Simulation summary

Calculations on orthorhombic MgGeN2 (Pna2_1) (at 600 K) with r2SCAN yield a lattice thermal conductivity of 28 W/(m K), an isotopically pure lattice thermal conductivity of 30 W/(m K), a lattice thermal conductivity in 100 nm grains of 14 W/(m K), a lattice thermal diffusivity of 9.0 mm²/s, an isochoric heat capacity of 3.16 MJ/(m³ K) and a heat capacity weighted anharmonic linewidth percent of frequency of 0.98.

Calculations on BiCoO(PO4) (P2_1/c) (at 300 K) with r2SCAN+U yield a lattice thermal conductivity (a) of 2.4 W/(m K), a lattice thermal conductivity (b) of 2.1 W/(m K) and a lattice thermal conductivity (c) of 2.5 W/(m K).

Calculations on BaNiO2 (Cmcm) (at 600 K) with r2SCAN+U yield a lattice thermal conductivity (a) of 1.4 W/(m K), a lattice thermal conductivity (b) of 1.4 W/(m K) and a lattice thermal conductivity (c) of 6.1 W/(m K).

With r2SCAN+U, we obtain for Mn2(HPO3)F2 (Pnma) (at 300 K) a lattice thermal conductivity (a) of 3.5 W/(m K), a lattice thermal conductivity (b) of 3.9 W/(m K) and a lattice thermal conductivity (c) of 3.0 W/(m K).

Calculations on Ga2Te2S (Cc) (at 300 K) with r2SCAN+rVV10 yield a lattice thermal conductivity (a) of 3.8 W/(m K), a lattice thermal conductivity (b) of 3.5 W/(m K) and a lattice thermal conductivity (c) of 5.2 W/(m K).

With r2SCAN, we obtain for TbInO3 (P6_3cm) (at 600 K) a lattice thermal conductivity (a) of 5.9 W/(m K), a lattice thermal conductivity (b) of 5.9 W/(m K) and a lattice thermal conductivity (c) of 6.7 W/(m K).

Calculations on BiSnSbO6 (P-31c) (at 600 K) with r2SCAN yield a lattice thermal conductivity (a) of 3.3 W/(m K), a lattice thermal conductivity (b) of 3.3 W/(m K) and a lattice thermal conductivity (c) of 2.7 W/(m K).

Calculations on zircon-type HoPO4 (at 600 K) with r2SCAN yield a lattice thermal conductivity of 7.7 W/(m K), an isotopically pure lattice thermal conductivity of 7.7 W/(m K), a lattice thermal conductivity in 100 nm grains of 5.3 W/(m K), a lattice thermal diffusivity of 2.5 mm²/s, an isochoric heat capacity of 3.06 MJ/(m³ K) and a heat capacity weighted anharmonic linewidth percent of frequency of 2.2.

With r2SCAN+U, we obtain for Mg14CoMnO16 (P4/mmm) (at 600 K) a lattice thermal conductivity (a) of 13 W/(m K), a lattice thermal conductivity (b) of 13 W/(m K) and a lattice thermal conductivity (c) of 13 W/(m K).

With r2SCAN, we obtain for Li2CdSiO4 (Pnma) (at 600 K) a lattice thermal conductivity (a) of 2.2 W/(m K), a lattice thermal conductivity (b) of 4.0 W/(m K) and a lattice thermal conductivity (c) of 2.9 W/(m K).

Calculations on Ca2FeNbO6 (P2_1/c) (at 600 K) with r2SCAN+U yield a lattice thermal conductivity of 2.9 W/(m K), an isotopically pure lattice thermal conductivity of 2.9 W/(m K), a lattice thermal conductivity in 100 nm grains of 2.6 W/(m K), a lattice thermal diffusivity of 0.88 mm²/s, an isochoric heat capacity of 3.32 MJ/(m³ K) and a heat capacity weighted anharmonic linewidth percent of frequency of 5.8.

Calculations on CdBeS2 (Pmc2_1) (at 300 K) with r2SCAN yield a lattice thermal conductivity (a) of 13 W/(m K), a lattice thermal conductivity (b) of 9.4 W/(m K) and a lattice thermal conductivity (c) of 10 W/(m K).